Simulation summary

Formula & Symmetry & Theory & Result \\
\hline
rocksalt CaSe & - & LDA & hole effective mass (harmonic mean over directions) 0.377 m_0 \\
Na$_{2}$W$_{3}$O$_{9}$ & #164 & GGA-PBEsol & formation energy -2.25 eV/atom \\